{"compound": "TeAsCl", "space_group": "P3m1", "system": "sheet, 2 layers", "method": "HSE06+D3(BJ)", "electron band mass [mₑ]": 0.20}
{"compound": "Cs2VOF5", "space_group": "I4mm", "method": "AM05", "remark": "doubtful", "electron band mass [mₑ]": 9.03}
{"compound": "Pb3Sn2S2Te3", "space_group": "Cm, monoclinic", "method": "r²SCAN", "remark": "doubtful: the gap is so narrow that the bands may be inverted", "electron band mass [mₑ]": 0.13}
{"compound": "Ag4B4TeSSe6", "space_group": "P1", "method": "r²SCAN", "electron band mass [mₑ]": 0.32}